Calculated properties

r2SCAN+rVV10 predicts that Pb5Sn3Br16 [Cm] has an energy above the ground-state hull of 53 meV/atom, a crystal binding energy relative to isolated atoms of 2.99 eV atom⁻¹, a ρ of 5.10 g cm⁻³ and a formation energy with SOC of -0.855 eV atom⁻¹.
r2SCAN+rVV10 gives Cs4Na2BiSb [P-6m2, hexagonal] a nearest-neighbour bond length d(Na–Bi) of 3.35 Å, a nearest-neighbour bond length d(Na–Sb) of 3.35 Å, a nearest-neighbour bond length d(Cs–Na) of 3.91 Å and a nearest-neighbour bond length d(Cs–Sb) of 3.91 Å.
DFT-r2SCAN gives Ca6Ag3Zn [P2_1/m, monoclinic] a distance between nearest silver atoms of 2.85 Å, a nearest-neighbour bond length d(Ag–Zn) of 2.87 Å and a nearest-neighbour bond length d(Ca–Ag) of 3.00 Å.
DFT-r2SCAN gives AgAuZn3 [Pnma, orthorhombic] a Vzz(Ag) of -2.39 ×10²¹ V/m² and a quadrupole asymmetry parameter for silver of 0.91.
DFT-r2SCAN predicts that PdAs2O6 [Pmna, orthorhombic] has a me* of 2.30 mₑ.
DFT-r2SCAN gives ordered Ba0.5Ca0.5Zn5 [Pmmm, orthorhombic] a compression modulus of 63 GPa.
DFT-r2SCAN predicts that BiMnS2Cl [Pnma] has an average net Bader charge per Bi atom of 1.39 e, an average net Bader charge per Mn atom of 1.34 e, an average net Bader charge per S atom of -0.99 e and an average net Bader charge per Cl atom of -0.75 e.
DFT-r2SCAN predicts that CuZn3Al12 [P4/mmm] has a colour parameter L* of 93, an a* (CIELAB colour) of -2, a CIE b* of -2 and a colour coordinate C* (CIELAB) of 3.
DFT-r2SCAN predicts that Zr2Pd4ZnAl [P-3m1, trigonal] has an unscreened intraband plasma energy of 4.49 eV, a minimum unscreened plasma energy over polarizations of 4.00 eV, an energy of the lowest-lying plasmon of 13.07 eV, a solar absorptance at zero transmittance of 45 %, a T_lum (film thickness 10 nm) of 32 % and an energy width ΔE of the hyperbolic window of 0.00 eV.
r2SCAN+U+rVV10 predicts that CrSn2F6 [P-1] has a number of electrons in occupied 2p states per F atom of 5.6 and a mean energy of the filled fluorine 2p states measured from the valence band edge of -5.85 eV.
r2SCAN+rVV10 predicts that C4HN5 [P2_1/c, monoclinic] has a shear modulus G of 8.5 GPa, a Young's modulus of 21.8 GPa, a Poisson's ratio ν of 0.28, a ρ of 1.64 g cm⁻³, a bulk modulus −V(∂P/∂V) of 14.3 GPa and an AU of 3.0.
DFT-r2SCAN predicts that Ti3WRu2 [P4/mmm, tetragonal] has an elastic stiffness constant C11 of 372 GPa, an elastic stiffness constant C12 of 157 GPa, an elastic stiffness constant C13 of 140 GPa, an elastic stiffness constant C33 of 363 GPa, an elastic stiffness constant C44 of 91.3 GPa and an elastic stiffness constant C66 of 86.6 GPa.